At the anisotropic Eliashberg theory in PBEsol, with spin-orbit coupling level, Ac3ThBi4 in Pm-3m shows a superconducting temperature by anisotropic Eliashberg theory, with spin-orbit coupling of 0.0 K.